Simulation summary

## a-SiO2, one He atom, at one cell's bottleneck, in a ring of 6 Si and 6 O atoms, centred 2.31 Å from the nearest atom of the undisturbed glass, closest contact He to O 2.47 Å, at the transition state
r²SCAN+rVV10 results
remark: a learned potential made the glass
maximum guest harmonic frequency in the frozen-host approximation: 370 1/cm
2nd largest harmonic wavenumber of the guest species with the host immobilized: 330 1/cm